formula, symmetry, system, method, remark, ⁹¹Zr dipolar hyperfine term T (A∥ = a_iso + 2T) [MHz]
monoclinic ZrO2, -, "Be_Zr, charge -1, spin 1/2, about C1 symmetry, nucleus: Zr with 7 O at 2.03 to 2.38 Å, 2.12 Å from the atom with the most spin", DFT-HSE06, this charge is never the stable one; the isotropic part lacks core polarization, -1.05
HfZrO4, "Pc, No. 7", "La_Hf-Sc_Hf pair, polar orthorhombic phase, Hf and Zr in alternate (001) planes, charge -1, spin 1/2, about C1 symmetry, nucleus: Zr with 7 O at 2.02 to 2.29 Å, 2.09 Å from the atom with the most spin", r²SCAN on HSE06 geometries, this charge is never the stable one; the isotropic part lacks core polarization; in a test radical the isotropic part was over 25% off the all-electron value, 0.62